Computed values

* Ta6CN5 (P-31m, #162): PET-MAD-S 1.6 (machine-learned potential) mean atomic volume 11 Å³ per atom
* AgAlSiSe4 (I-4, #82), uniaxial strain ∥ [001]: -2%: MS-B86bl mean atomic volume 25 Å³ per atom